Calculated properties

According to HSE06+BSE, zinc-blende GaN (F-43m) has a refractive index at 589 nm with excitons of 2.554. When it is measured, the refractive index is 2.5 (zincblende, at 413 nm).
According to G0W0+BSE, LN-type SnZnO3 has a refractive index at 589 nm with excitons of 2.119.
According to HSE06+BSE, Ga2AlN3 (I-4m2) (+1.6% uniaxial strain along [110]) has a refractive index at 589 nm with excitons of 2.346.
At the HSE06+BSE level, BiSrRaAsO6 (R3) (on the lattice of BaSrBiAsO6) shows a refractive index at 589 nm with excitons of 2.419.